DFT results

formula  case  theory  remark  surface energy per unit area (mean of both faces, relative to the crystal and free NH3 and H2O at 0 K) [J m⁻²]  ΔE vs. bulk m-phase (P21/c) and free NH$_3$ and H$_2$O at 0 K [meV per cation]
slab model of the tetragonal Hf$_{0.5}$Zr$_{0.5}$O$_2$ (001) surface (P42/nmc, free-standing, 6 cation layers)  Miller indices referred to a 3.6 × 3.6 × 5.2 Å cell, alternating Hf and Zr planes, 1 O replaced by NH per 26 Å² cell on each surface  LDA on r²SCAN+rVV10 geometries  not checked against measurements; it may have no barrier to the lower form; only metastable  2.29  695.3